When OsO4 in C2/c, No. 15 is calculated with RPBE, the ΔH_f is -1.0 eV atom⁻¹. Experimentally, it has a formation enthalpy of -393.9 kJ/mol (298 K).